Simulation summary

Compound  Space group  Case  Method  Density of states within about 0.4 eV of the Fermi level [states/eV per atom]
rhombohedral LaCuO3  -  arsenic substitutional on copper, 25% As  PBEsol  0.254
VNi2Si3  R3m  As substituting for Si (site 2 of 3), 1 in 12  LDA  0.530
Nb2V3Fe  P63/mmc  neutral V vacancy, 36-atom cell  PBEsol  1.102
trigonal TaSi2  No. 151  bismuth substitutional on silicon, 1 in 18  r2SCAN  0.289